{"formula": "aqueous Si-O bond cleavage of Si(OH)₂F-OH by HF plus HCl", "case": "3 further explicit waters, etchant at 1 mol/L, its parts already together, associative path", "xc": "DLPNO-CCSD(T)/CBS//B3LYP-D4 plus ωB97M-V/SMD solvation", "remark": "this method missed its lab check", "effective activation Gibbs energy at 25 °C (maximum rise above the lowest preceding minimum, reactants included) [kJ/mol]": 47.6, "log10 of the per-bond transition state theory rate in s⁻¹ at 25 °C with 1 M preformed etchant complex": 4.5}
{"formula": "the aqueous cleavage of the Ge-Si bond of Ge(SiH3)(OH)2-SiH3 (a cluster model of SiGe) by water", "case": "no further explicit waters, etchant at 1 mol/L, direct path with no adduct", "xc": "LC-ωPBE-D3(BJ)/SMD//B3LYP-D4", "remark": "this method missed its lab check; ωB97M-V's barriers for Ge and SiGe are far above those from measured etch rates", "effective activation Gibbs energy at 25 °C (maximum rise above the lowest preceding minimum, reactants included) [kJ/mol]": 195.0, "lg(k/s⁻¹) per bond from Eyring theory in pure H2O at 25 °C": -21.4}